Computed values

AgBS2 (space group No. 4); AK13; me*: 3.63 m₀
AlB5Sb5As (space group No. 6); MGGAC; me*: 0.32 m₀
Na2InAsIBr5 (space group No. 1); mBEEF (remark: doubtful); me*: 0.84 m₀
BaCaBO3F (space group No. 174); r2SCAN+D3(BJ)-ATM; me*: 0.53 m₀
Cd2GaPN4 (space group No. 31); DFT-HSE06; me*: 0.27 m₀
PbHgSe2 (space group No. 160); TASK; me*: 0.22 m₀
GaAl2P2As (space group No. 119); PBEsol+D3(BJ) (remark: doubtful); me*: 0.32 m₀
YAl3O6 (space group No. 148); r2SCAN+D3(BJ)-ATM; me*: 0.47 m₀